Sc6Co5Ga (space group Immm)
functional: r2SCAN meta-GGA
formation energy from the elements: -0.36 eV atom⁻¹

MoNb$_6$Ru (space group No. 200)
functional: r2SCAN meta-GGA
smallest niobium–niobium separation d$_{min}$: 2.57 Å
closest Nb–Ru contact distance: 2.89 Å
closest Nb–Mo contact distance: 2.90 Å

Cu$_2$La$_2$Sr (space group No. 127)
functional: r2SCAN meta-GGA
density of states at the Fermi energy: 0.98 per eV per atom

Rb$_2$Se$_6$Tc$_3$ (space group No. 15)
functional: r2SCAN+rVV10
energy above the convex hull: 0.0 meV/atom
cohesion energy: 4.32 eV atom⁻¹
mass density: 5.66 g/cc

AlCr$_5$S$_8$ (space group No. 216)
functional: HSE06 hybrid DFT
theoretical direct band gap: 1.46 eV

Cu$_9$In$_2$La$_3$ (space group No. 71)
functional: r2SCAN meta-GGA
In 5s electron count per atom (filled states): 1.3
mean energy of the filled indium 5s states measured from the Fermi level: -5.97 eV
In 5p electron count per atom (filled states): 2.5
mean energy of the filled indium 5p states measured from the Fermi level: -2.98 eV

AsBa$_2$Se$_4$ (space group No. 11)
functional: r2SCAN+rVV10
closest As–Se contact distance: 2.36 Å
closest Ba–Se contact distance: 3.33 Å

Ga$_5$La$_3$MnO$_{14}$ (space group No. 150)
functional: r2SCAN+U
incompressibility: 145 GPa

Sr4AgGa (space group P4/mmm)
functional: r2SCAN meta-GGA
mean atomic volume: 37.7 Å^3/atom

C$_{20}$H$_{22}$Ag$_2$F$_{12}$O$_4$S$_4$ (space group No. 2)
functional: r2SCAN+rVV10
elastic constant C$_{11}$: 25.1 GPa
elastic constant C$_{12}$: 7.0 GPa
elastic constant C$_{13}$: 8.8 GPa
elastic constant C$_{22}$: 17.7 GPa
elastic constant C$_{23}$: 12.5 GPa
elastic constant C$_{33}$: 23.9 GPa

GaCr3Se6 (space group P3m1)
functional: r2SCAN meta-GGA
closest Ga–Se contact distance: 2.39 Å
closest Cr–Se contact distance: 2.45 Å

CsO$_{12}$P$_4$Y (space group No. 14)
functional: r2SCAN meta-GGA
O 2p electron count per atom (filled states): 5.0
centre of gravity of the occupied O 2p states with respect to the top of the valence band: -2.66 eV